Compound  Space group  Case  Theory  Remark  Electron band mass [m_0]
Ca1 Mg1 O7 V2  #5  -  r²SCAN  -  2.73
Br1 O6 Rh1 Sr1  #149  -  r²SCAN  doubtful  1.95
Zr4Pt4SnGeSi2  Pm  +2.4% uniaxial strain along [001]  GGA-PBEsol  doubtful  1.08
Ga2 In2 N5 Sc1  #44  -  GGA-PBEsol  -  0.14
O2 Sc2 Se1  #164  -  r²SCAN  -  0.74
Cd1 Cs2 Sb2 Sr1  #115  -  r²SCAN  -  0.16
Ba4 H10 Sn1  #87  -  r²SCAN  -  0.80
Cs6 O1 Se2  #164  external pressure of 1.5 GPa  LDA  -  0.45
As2 K1 Mg4 P1  #123  external pressure of 2 GPa  TASK  -  0.35
Ge1 Se6 Sn2  #148  -  optPBE-vdW  doubtful: the gap is so narrow that the bands may be inverted  0.32
Ba1 O9 Sr2 Ti3  #164  +0.8% uniaxial deformation along [11-20]  mBJ  -  0.79
Ag2 Cs1 Se2 Tl1  #164  -  r²SCAN  -  0.09
BrI  Cmcm  -2% biaxial strain in the (001) plane  HSE06+D3  -  0.75
C9H7N5  P-1  -  LDA  -  3.07
Cl6 Fr2 Te1  #225  +2.4% (110) biaxial strain  r²SCAN  doubtful  0.76
dry ice (carbon dioxide)  -  external pressure of 6 GPa  TASK  doubtful  4.81
Na1 O4 Tl1 Zn3  #8  -  r²SCAN  -  0.74
Cd7 Hg1 S6 Se2  #156  -  GGA-PBEsol  -  0.07
Ba1 Si1 Te3  #12  -  GLLB-SC  -  0.77
Mo2 Se6 W1  #187  -1.5% (0001) biaxial strain  rev-vdW-DF2  -  0.52
Fe1 K1 Se2  #15  +1.5% (001) biaxial strain  GGA-PBEsol  doubtful  2.22
InSiTe3  -  sheet, -3% biaxial strain in its plane  HSEsol  -  0.34
Ge1 Se2 Sn1  #31  uniaxial ε_[100] = +1%, ε_⊥ = 0  rev-vdW-DF2  doubtful  0.24
RbPbGeO3F  P-6m2  -  mBJ  doubtful  0.66
Mg1 S1 Se1 Sn1  -  2D sheet, biaxial strain ε_∥ = +1.5%  GGA-PBEsol  -  0.22
Cs2HfClBr5  I4mm  -  TASK  doubtful  2.19
C4H8N10O8  P-1  -1.6% biaxial strain in the (010) plane  rVV10  doubtful  4.53
RbHg2ScTe4  I222  -  rSCAN  -  0.58
C6H10Cl4N4Pt  P-1  -  rVV10  -  2.51
C6H14O5  #5  external pressure of 3 GPa  HSE06+D3(BJ)  -  2.89
silver aluminum sulfide (AgAlS2)  #166  -  r²SCAN  doubtful  0.42
C4H10Se  #1  -  r2SCAN+D3(BJ)  doubtful: the k-points may have missed a band edge, or a crossing of bands  1.19